DFT results

## clean Ru(0001) surface, band of the symmetric Ru-C stretch of CH bonded to two C and Ru (one mode per cell) at the reacting site after the step RuCp2 → C10H9Ru* + H* (RuCp2 dissociates at a C-H bond of a ring), 1.0 nm² cell
rev-vdW-DF2 results
remark: not checked against measurements; the product may have lower forms
IR intensity per cell with the field normal to the surface: 2.2 km/mol